* monoclinic HfO2 [P2_1/c], S_O-Ba_Hf, charge -2, on the O site with 3 Hf at 2.04 to 2.14 Å, atom: S with 4 Hf at 2.40 to 3.22 Å, 9 O at 2.63 to 3.07 Å and 1 Ba at 2.87 Å, part of the defect: r2SCAN ground-state partial charge on sulfur from Bader analysis -1.16 e
* hydroxylated α-cristobalite SiO2(101) (single silanols, 4.9 OH/nm²), band of the antisymmetric Mo-Cl stretch of Cl bonded to Mo (the higher in wavenumber of 2 such; one mode per cell) at the reacting site after the step O-MoCl4* + SiH4 → O-MoHCl3* + SiH3Cl (earlier: MoCl5 binds at O-H and loses Cl as HCl), 1.6 nm² cell: rev-vdW-DF2 (remark: not checked against measurements; the product may have lower forms; less sure, as it couples to atoms that were held) IR intensity per cell with the field normal to the surface 0.0 km/mol
* BN [F-43m], H_i-Be_B, charge 0, Cs symmetry, local vibrational mode: the highest of 2, mainly a stretch of N-H: r2SCAN (remark: rough, as the stretch pulls hard on its neighbours) vibrational frequency in the harmonic approximation 3304 cm⁻¹, harmonic vibrational frequency of the deuterated defect (H → D) 2414 cm⁻¹, harmonic vibrational frequency with one ¹⁴N atom 1.02 Å from the defect's H replaced by ¹⁵N 3297 cm⁻¹
* β-Ga2O3 [C2/m], H_i-Li_Ga, charge 0, spin 1/2, on the Ga site with 4 O at a mean 1.84 Å, about C1 symmetry, nucleus: Ga with 4 O at 1.83 to 1.86 Å, 3.28 Å from the atom with the most spin: HSE06 (remark: the isotropic part lacks core polarization) isotropic hf interaction constant a of ⁶⁹Ga -16.9 MHz, ⁶⁹Ga anisotropic hyperfine parameter b (A∥ = a + 2b) 0.53 MHz
* interstitial O in amorphous In-Zn oxide (In:Zn = 1:3), at a site where it rests at charge 0 as a peroxide ion, with O bonded to Zn at 1.98 Å, Zn at 2.00 Å, and O bonded to Zn at 1.99 Å, In at 2.14 Å: HISS (remark: a learned potential made the glass; not checked against measurements, and a related check on crystals missed; one site in one model; includes a lasting rearrangement of the glass) (0/2-) defect level below the bottom of the conduction band 0.90 eV, (0/2-) defect level above the top of the valence band 2.14 eV
* wurtzite Al0.75Sc0.25N with Zn on 8.33% of the cation sites and Zr on 8.33% of the cation sites, stress-free, one quasi-random Al28Sc12Zr4Zn4N48 cell, lowest unconstrained path found for polarization reversal in 48 formula units: r2SCAN+rVV10 (remark: not checked against measurements) ferroelectric switching barrier 68.9 meV per formula unit
* Si0.5Ge0.5(100)(2×1) surface with one chlorine atom bonded to each end of every dimer, In atom (in CH3In; bonded to C, and to Cl and Si of the surface) of reacted InMe3 (split into CH3ClIn (with Cl from the slab, on Si) and C2H6 (with no bond to the surface)), coverage 0.82 per nm²: HSE06 ΔSCF on r2SCAN+rVV10 geometries (remark: its lab check passed, but had no case like this; one random arrangement of the alloy; its calibration, in a metal, may not carry over; other products may be lower) In 3d5/2 binding energy (referenced to the vacuum level of the adsorbate-free surface, calibrated to one measured line) 450.32 eV
* V_O near the interface of HfO2/SiO2 on Si0.75Ge0.25(001) pseudomorphically strained to Si, 2.6 Å into the amorphous SiO2 from interface 1, the upper (001) face of Si0.75Ge0.25 against SiO2, total charge 0, reaction: among the atoms of Si-Si + HF, a step that breaks F-H and forms Hf-O, O-Hf, Si-H and Si-F: HSE06 (remark: one path at one site in one model; not checked against measurements) energy of the final state with respect to the neutral site plus free HF -3.31 eV